Calculated properties

When the reaction C2H2* → 2 CH* on Sc/Si-terminated ScSi(010) (axes c < a < b) is calculated with RPBE//rev-vdW-DF2 (remark: not checked against measurements), the Δ_rE for separately adsorbed species is 0.19 eV.
We ran HSE06-D3(BJ)//r²SCAN+rVV10 on the ligand transfer Cl* + Al(CH3)3 → CH3* + AlCl(CH3)2, which hands CH3 to a top Hf atom (originally bonded to 4 O and 3 Cl) on chlorinated monoclinic HfO2(-111), with 9.2 Cl per nm² (1.31 nm² cell) (remark: not checked against measurements; a far lower form of the product probably exists; includes the strain of a crowded layer) and found that its reaction energy at infinite separation of both reactants and products is 0.31 eV, its ΔE_rxn (separated reactants → adsorbed products, before desorption) is -0.27 eV and its E_des(product) is 0.57 eV.